Ba5Pd2Zn5 (space group C2/m, monoclinic) by r²SCAN => plasma frequency 2.84 eV, Fermi velocity vF (rms) 3.85 ×10⁵ m/s, ρ·λ 25.5 ×10⁻¹⁶ Ω m², minimum plasma energy ħω_p 2.61 eV, ωp,max 2.99 eV, resistivity–mean free path product along the best axis 21.9 ×10⁻¹⁶ Ω m²
Y6Mg23Au (space group Fm-3m) by r²SCAN => plasma frequency 2.35 eV, Fermi velocity vF (rms) 2.55 ×10⁵ m/s, ρ·λ 25.8 ×10⁻¹⁶ Ω m²